| compound | system | functional | remark | result |
|---|---|---|---|---|
| surface step AlH(acac)* → AlH* + acac* on the Rh(111) surface | acac: acetylacetonate | r2SCAN+rVV10//rev-vdW-DF2 | this method puts whole depositions too far uphill; the slab's lower magnetic state isn't used | reaction energy relative to isolated adsorbed species, without coadsorbate interactions 1.41 eV |
| reaction Ni(tmeda)Cl2* + H* → Ni(tmeda)Cl* + HCl* on Si-terminated NiSi2(111) | tmeda: tetramethylethylenediamine | rev-vdW-DF2 | this method puts whole depositions too far uphill | reaction energy relative to isolated adsorbed species, without coadsorbate interactions -0.39 eV |
| clean Cu(111) surface | reaction Hf(OiPr)4 → Hf(OiPr)3* + OiPr* (Hf(OiPr)4 = tetraisopropoxohafnium) at a full inhibitor layer of acetylacetone (enol) (bound by Hacac → C5H7O2* + ½ H2; 2.7 per nm²), 1.48 nm² cell | rev-vdW-DF2//r2SCAN+rVV10 | not checked against measurements; a product has no bond to the surface, and might desorb; includes a rearrangement of the surface; the inhibitors move aside, over an unknown barrier | reaction energy from the separated reactants to the adsorbed products -1.41 eV |
| Ta(NH₂)Br* dissociation into TaBr* + NH₂* on the nitrogen-terminated (10-11) surface of ε-TaN | - | r2SCAN+rVV10//rev-vdW-DF2 | this method puts whole depositions too far uphill | reaction energy relative to isolated adsorbed species, without coadsorbate interactions -0.05 eV |
| NHN* decomposition to NH* + N* on the mixed N–Ti termination of TiN(100) | - | optB88-vdW//rev-vdW-DF2 | not checked against measurements | reaction energy relative to isolated adsorbed species, without coadsorbate interactions 0.54 eV |
| surface site with coordination number 5 on α-AlF₃(01-12) | ligand transfer F* + TiCl4 → Cl* + TiFCl3, which hands Cl to a top Al atom (originally bonded to 5 F), 1.92 nm² cell | RPBE//r2SCAN+rVV10 | not checked against measurements; the ligand ends on another atom | reaction energy from the separated reactants to the separated products 0.17 eV; product desorption energy -1.06 eV |
| reaction Ru(chd)(CO)3* → Ru(cyclo[CH2CHCHCHCHCH])(CO)3* + H* on Ru(10-15) | chd: 1,3-cyclohexadiene | rev-vdW-DF2 | this method puts whole depositions too far uphill | reaction energy relative to isolated adsorbed species, without coadsorbate interactions -1.17 eV |
| *SiHF₂ → *SiF₂ + *H over Mo(321) | - | rev-vdW-DF2 | not checked against measurements | reaction energy relative to isolated adsorbed species, without coadsorbate interactions -0.27 eV |
| reaction Cu(cyclo[CH2CH2CHCHCH2CHCHCH])(hfac)* → Cu(hfac)* + cyclo[CH2CH2CHCHCH2CHCHCH]* on Al-terminated θ-CuAl2(001) | hfac: hexafluoroacetylacetonate | optB88-vdW//rev-vdW-DF2 | this method puts whole depositions too far uphill; a pose with a barely broken bond is lower | reaction energy relative to isolated adsorbed species, without coadsorbate interactions -0.76 eV |
| bare amorphous Al2O3 | reaction Hf(NEtMe)4 → Hf(NEtMe)3* + NEtMe* (Hf(NEtMe)4 = tetrakis(ethylmethylamido)hafnium), 1.11 nm² cell | ωB97M-V//r2SCAN+rVV10 | not checked against measurements; one patch of a glass that a learned potential made | reaction energy from the separated reactants to the adsorbed products -3.57 eV |
| F-covered Si(001)-2×1 | reaction H(g) + F* → HF(g) (abstraction by a radical) at a surface Si atom, 2.36 nm² cell | rev-vdW-DF2//r2SCAN+rVV10 | not checked against measurements | reaction energy from separated reactants to separated products -0.40 eV |
| dissociation of adsorbed SiCl₃I into adsorbed SiCl₂I and Cl on the Ni/Si-terminated NiSi(111) surface | - | r2SCAN+rVV10//rev-vdW-DF2 | not checked against measurements | reaction energy relative to isolated adsorbed species, without coadsorbate interactions -1.77 eV |
| bare W(110) | reaction AlEt3 → AlEt2* + Et* (AlEt3 = triethylaluminium) at a full inhibitor layer of (dimethylamino)trimethylsilane (bound by SiMe3(NMe2) → SiC5H14N* + ½ H2; 2.0 per nm²), 1.48 nm² cell | r2SCAN+rVV10 | not checked against measurements | reaction energy from the separated reactants to the adsorbed products -1.40 eV |
| CHOH_ads → HCO_ads + H_ads on silicon-terminated NbSi₂(10-12) | - | RPBE//rev-vdW-DF2 | not checked against measurements; the surface itself rearranges | reaction energy relative to isolated adsorbed species, without coadsorbate interactions -0.63 eV |
| the reaction Mo(OH)Cl4* → MoCl4* + OH* on Mo/N-terminated β-Mo2N(001) | - | rev-vdW-DF2 | this method puts whole depositions too far uphill | reaction energy relative to isolated adsorbed species, without coadsorbate interactions -0.25 eV |
| SiH₂CH₃* dissociation to CH₃* and SiH₂* on the silicon-terminated hexagonal MoSi₂(10-11) surface | - | rev-vdW-DF2 | not checked against measurements | reaction energy relative to isolated adsorbed species, without coadsorbate interactions -0.17 eV |
| elementary step *PF → *F + *P on the Co/Si-terminated (100) surface of CoSi | - | RPBE//rev-vdW-DF2 | not checked against measurements | reaction energy relative to isolated adsorbed species, without coadsorbate interactions -0.99 eV |
| reaction Ti(N(CH3)2)2(C2H5)Cl* → Ti(N(CH3)2)2Cl* + C2H5* on Al-terminated γ-TiAl(110) | - | rev-vdW-DF2 | this method puts whole depositions too far uphill | reaction energy relative to isolated adsorbed species, without coadsorbate interactions -0.04 eV |
| reaction Ir(C2H4)2(Cp)* + H* → Ir(C2H4)2* + CpH* on Ir(111) | - | rev-vdW-DF2 | this method puts whole depositions too far uphill | reaction energy relative to isolated adsorbed species, without coadsorbate interactions -2.37 eV |
| amorphous Al3O3N | reaction Al-N + H2O → Al-OH + H-N of one molecule with one Al-N bond, at one 1.88 Å bond picked for a low product, with the attacked Al bonded to 4 O and 1 N, and the leaving N to 4 Al at angles of 89°, 109° and 110° to the bond | r2SCAN+rVV10 | this method missed its lab check on reaction energies; a learned potential made the glass; other bonds change too; the search is unsure in glasses with a metal; the molecule splits at another bond first; the attacked bond doesn't fully break | energy of the product minus that of the free molecule plus the empty glass -1.28 eV |
| *SiI₄ → *SiI₃ + *I on C54-TiSi₂(111) (Si-terminated) | - | optB88-vdW//rev-vdW-DF2 | not checked against measurements | reaction energy relative to isolated adsorbed species, without coadsorbate interactions -1.23 eV |
| dissociation of adsorbed SiHCl₃ into adsorbed SiCl₃ and H on the Co/Si-terminated CoSi₂(110) surface | - | r2SCAN+rVV10//rev-vdW-DF2 | not checked against measurements | reaction energy relative to isolated adsorbed species, without coadsorbate interactions -1.07 eV |
| hydroxylated ZrO₂(-111) in the monoclinic phase, with 4.5 bridging OH/nm² | reaction O-H* + HfCp2Me2 → O-Hf(C5H5)2Me* + CH4 (HfCp2Me2 = bis(cyclopentadienyl)dimethylhafnium), 1.33 nm² cell | HSE06-D3(BJ)//r2SCAN+rVV10 | not checked against measurements | reaction energy from the separated reactants to the adsorbed products -2.92 eV; reaction energy from the separated reactants to the separated products -2.88 eV; desorption energy of the gaseous by-product 0.04 eV |
| hydroxylated α-cristobalite SiO₂(101) with 4.9 single silanols per nm² | reaction O-Hf(NEtMe)3* + NH3 → O-Hf(NH2)(NEtMe)2* + HNEtMe (co-reactant's ligand exchange; following O-H* + Hf(NEtMe)4 → O-Hf(NEtMe)3* + HNEtMe; the grafted Hf is bonded to one O and one OH of the surface), 1.63 nm² cell | r2SCAN+rVV10 | not checked against measurements; other bonds change too | reaction energy from separated reactants to separated products -1.73 eV; reaction energy ΔE, separated reactants → adsorbed products (before desorption) -0.63 eV |